At the r2SCAN+rVV10 level, the (010) surface of Ag2Cr2SiS6 (C2/m) (5.1 Å film) (remark: not the ground state) shows a work function Φ of 5.01 eV. At the optB88-vdW level, the (100) Mg4PtCu surface (I422) (12.8 Å film) shows a work function Φ of 3.62 eV.